Calculated properties

PET-OMat-S (machine-learned potential) predicts that Pb2CoWO6 [Fm-3m] (remark: without LO-TO splitting) has a highest Γ-point phonon frequency of 799 cm-1.

r2SCAN+rVV10 gives Pb2CaB6O12 [#148] (-1.5% biaxial strain parallel to (0001)) a calculated min. direct gap of 4.729 eV.

SOGGA gives PtCo5Al6 [#65] (2 GPa) a density of states within about 0.4 eV of the Fermi energy of 0.500 states/eV per atom, a spin polarisation in the vicinity of the Fermi level of 20.90 % and a largest local spin magnetic moment μ_spin of 0.316 μB.

HSE gives Hf3ZrO8 [#38] (+1% biaxial strain parallel to (001)) a calculated min. direct gap of 6.027 eV.

rev-vdW-DF2 predicts that In2S2Se [R-3m] has an elastic tensor component C33 of 37.06 GPa, an elastic tensor component C44 of 15.86 GPa and a polycrystalline Poisson's ratio ν (Hill average) of 0.252.

SOGGA predicts that Zn3CdIr4Rh4Al4 [P-43m] has a volume of 13.5 Å³ per atom.

HSE06+D3 predicts that Sn2As2Se5 [#164] (+1.5% shear deformation between [1-100] and [0001]) has a nearest-neighbor distance averaged over all atoms of 2.748 Å, a shortest center-to-vertex distance in the Sn coordination polyhedron of 2.905 Å and a largest Sn–ligand distance in the first coordination shell of 2.950 Å.

GGA-PBEsol gives Mg2In3GaO8 [#166] a volume of 12.2 Å³ per atom.

MACE-MPA-0 (machine-learned potential) predicts that LiICl2 [P63/mmc] has a minimum optical phonon frequency ω_min at the Γ point (imaginary modes negative) of 30.22 cm-1.

PET-OMat-S (machine-learned potential) predicts that InSc4N5 [R-3m] has a bulk modulus of 187 GPa.

GGA-PBEsol predicts that GdScCu4 [Pnnm] has a density of states within about 0.4 eV of the Fermi energy of 0.702 states/eV per atom, a spin polarisation in the vicinity of the Fermi level of -4.33 %, a max. Γ phonon freq. (computed cell) of 228.7 cm-1, a largest local spin magnetic moment μ_spin of 7.022 μB and an energy per atom referenced to the Pmna atomic arrangement of -1.343 meV atom⁻¹.

DFT-LDA predicts that NaInAs [C2/m] has a density of states within about 0.2 eV of the Fermi energy of 0.113 states/eV per atom.

CHGNet 0.3.0+D3(BJ) (machine-learned potential) predicts that RbSc5Te4Se4 [#8] (+1.2% biaxial strain parallel to (001)) has a strain energy of 0.860 meV atom⁻¹ and an average in-plane normal stress (+ tensile, − compressive) of 0.407 GPa.

HISS gives VSn4Te10 [P-3m1] (-2% uniaxial strain along [11-20]) a calculated VBM–CBM gap of 0.00 eV.

GGA-PBEsol gives NaSbTe2 [#15] a formation energy from the elements of -0.42 eV per atom.

revTPSS predicts that AuCu5P [#123] has a formation energy from the elements of 0.00 eV per atom.